Calculated properties

With ωB97X-D3(BJ), we obtain for gaseous RhMe(CO)3⁻ (doublet, anion of: tricarbonyl(methyl)rhodium) a Hirshfeld charge on the Rh atom of 0.05 e, a Hirshfeld charge on the methyl ligand of -0.31 e, a least positive Hirshfeld charge on one carbonyl ligand of -0.25 e, a most positive Hirshfeld charge on one carbonyl ligand of -0.23 e, a Hirshfeld spin population on the Rh atom of 0.14 and a Hirshfeld spin population on the methyl ligand of 0.05. Calculations on gaseous Rh(Me-amd) (name: (N,N'-dimethylacetamidinato)rhodium) with ωB97X-D3(BJ) (remark: a ground state's spin is unsure) yield a Hirshfeld charge on the Rh atom of 0.15 e and a Hirshfeld charge on the N,N'-dimethylacetamidinato ligand of -0.15 e. Calculations on gaseous RhOBr⁻ (quartet, anion of: bromooxorhodium) with ωB97X-D3(BJ) yield a Hirshfeld charge on the Rh atom of 0.06 e, a Hirshfeld charge on the O atom of -0.52 e, a Hirshfeld charge on the Br atom of -0.54 e, a Hirshfeld spin population on the Rh atom of 2.09, a Hirshfeld spin population on the O atom of 0.81 and a Hirshfeld spin population on the Br atom of 0.10. Calculations on gaseous RhF⁺ (quartet, cation of: rhodium monofluoride) with ωB97X-D3(BJ) yield a Hirshfeld charge on the Rh atom of 1.14 e, a Hirshfeld charge on the F atom of -0.14 e, a Hirshfeld spin population on the Rh atom of 2.56 and a Hirshfeld spin population on the F atom of 0.44.